First-principles data

Within rev-vdW-DF2, the reaction Sc(acac)3(g) + 11/2 Si2Cl6(g) + 1/2 H2(g) → ScSi(s) + 10 SiCl2(g) + 9/2 C2H2(g) + 6 CO(g) + 13 HCl(g) (acac: acetylacetonate) (remark: this method missed its lab check, putting depositions too far uphill) is found to have a reaction energy (electronic) of 48.88 eV, a free energy of reaction, ΔGr, at 200 °C and a partial pressure of 1 bar for each gas of 26.28 eV, a free energy of reaction, ΔGr, at 300 °C and a partial pressure of 1 bar for each gas of 22.15 eV and a free energy of reaction, ΔGr, at 400 °C and a partial pressure of 1 bar for each gas of 18.04 eV.
A Pt-on-Hf substitution in ordered Hf₀.₅Zr₀.₅O₂ in Pc, no. 7 (polar orthorhombic phase, Hf and Zr in alternate (001) planes, charge -1, spin 1/2, about C1 symmetry, nucleus: Hf with 7 O at 2.06 to 2.25 Å, 3.57 Å from the atom with the most spin) was studied in r²SCAN on HSE06 geometries, where its Voronoi spin population of the atom equals 0.000 electrons.
the gas-phase ligand exchange WBr5 + BCl3 → WBr4Cl + BBrCl2 was studied in r²SCAN-D4//ωB97X-D3(BJ) (remark: not checked against measurements; strong spin-orbit coupling is left out), where its transition-state enthalpy (298 K, doublet, step 1 of 2) relative to infinitely separated reactants equals 7.8 kJ/mol.
Within HSE06 on r²SCAN geometries, a Zn atom (bonded to 4 O and 1 H; to 4 O without the defect; 1.71 Å from the defect) at an O vacancy with one H 2.9 Å away (charge -1; as H on metal; the missing O was bonded to 4 Zn; the metals nearest to the vacant site are Zn at 1.1 Å, Zn at 1.6 Å, Zn at 2.2 Å, Zn at 3.2 Å and Zn at 3.3 Å) in amorphous indium gallium zinc oxide with an atomic ratio of In:Ga:Zn = 1:1:4 (remark: such values missed their lab check; a learned potential made the glass; metals trap two of the electrons, and in HSE06 such forms are almost never as stable as charge +1; includes a lasting rearrangement of the glass) is found to have a ⁶⁷Zn quadrupole coupling constant (C_Q) of 17.6 MHz.